With DFT-r2SCAN, we obtain for threefold-coordinated Si with back bonds to one Ge, one O and one Si near the interface of HfO2/SiO2 on Si-strained Si0.75Ge0.25(001) (0.6 Å into the Si0.75Ge0.25 from interface 1, the upper (001) face of Si0.75Ge0.25 against SiO2, total charge -1, reaction: Si-H + H in a bond of the channel → bare Si + H2) (remark: one path at one site in one model; the bonds that change differ from those named; an end point may not be fully relaxed; the same calculation in HSE06 missed its lab check) an energy of the initial state relative to the neutral dangling bond alone, H2 in the gas and an electron at the conduction edge of Si0.75Ge0.25 of 1.01 eV.